amorphous SiO₂ surface carrying 4.1 × 10¹⁴ OH/cm², band of the antisymmetric C-H stretch of CH3 bonded to N (the higher in wavenumber of 2 such; one mode per cell) at the reacting site after the step (O)2Hf(NEtMe)2* + H2O → (O)2Hf(NEtMe)(OH)* + HNEtMe (earlier: Hf(NEtMe)4 binds at O-H and loses NEtMe as HNEtMe, then the grafted group loses NEtMe as HNEtMe to another O-H), 1.5 nm² cell by r2SCAN+rVV10 (remark: not checked against measurements; one small patch, and a learned potential made the glass; the product may have lower forms) => surface-normal component of the infrared intensity per cell 0.1 km/mol
Si(100)-(2×1), with one OH and one H on each dimer, and every OH on the same side of the row, band of the symmetric Mo-O stretch of O bonded to Mo (one mode per cell) at the reacting site before the step O-H* + O-MoO2Cl* → (O)2MoO2* + HCl (earlier: MoO2Cl2 binds at O-H and loses Cl as HCl), 1.2 nm² cell by DFT-PBEsol (remark: not checked against measurements; another conformer than in r2SCAN+rVV10; rough, from few k-points) => infrared intensity per cell, sum of the two in-plane polarizations 170 km/mol
β-Si₃N₄(101̄0) functionalized with NH₂ at 4.5/nm² and NH at 4.5/nm², band of the N-H stretch of hydrogen-bonded NH2 bonded to Hf and Si (one mode per cell) at the reacting site after the step N-H* + HfCl4 → N-HfCl3* + HCl, 1.3 nm² cell by DFT-PBEsol (remark: not checked against measurements; the product may have lower forms) => surface-normal component of the infrared intensity per cell 0.3 km/mol